Simulation summary

According to DFT (LDA), Co1 Fe1 in Cmmm (+0.75% strain applied along the [001] axis) has a magnetic moment per atom of 2.16 μB per atom. In the lab, unstrained Co1 Fe1 (Pm-3m) shows a saturation moment per atom of 2.5 μB (0 K).
According to DFT-PBEsol, Hg3 La1 in Pm-3m has an electronic density of states near the Fermi level (within about 0.2 eV) of 1.105 states/eV per atom, an average vF of 3.874 10⁵ m/s, a GH of 16.75 GPa, an E_VRH of 45.96 GPa, a c11 of 72.14 GPa and a c12 of 53.75 GPa.
According to DFT-PBEsol, Eu1 La1 O8 P2 in I-4m2 (+2% (110) biaxial strain, out-of-plane dimension fixed) has an average distance from each atom to its closest neighbor of 1.708 Å, a min. O–1NN distance of 1.557 Å and a maximum first-shell bond length around oxygen of 1.560 Å.
According to r²SCAN+D4, GaAl4P4As in R3m (remark: without LO-TO splitting) has a highest phonon wavenumber at q = 0 (without LO–TO splitting) of 482 cm-1.